Computed values

| Formula | Method | Remark | d$_{min}$(Si–Hf), adsorbate Si to surface Hf [Å] | Shortest bond between an Si atom of the adsorbate and an Si atom of the surface [Å] | d$_{min}$(H–Hf), adsorbate H to surface Hf [Å] | d$_{min}$(I–Hf), adsorbate I to surface Hf [Å] | d$_{max}$(Si-H) within the adsorbate [Å] | d_Si–I of the adsorbed species [Å] |
|---|---|---|---|---|---|---|---|---|
| surface-bound SiH$_2$I on (210)-oriented HfSi (silicon termination, axial lengths b < c < a) | rev-vdW-DF2 | some starts fell apart, so it may be short-lived | 2.62 | 2.84 | 2.10 | 2.98 | 1.61 | 2.81 |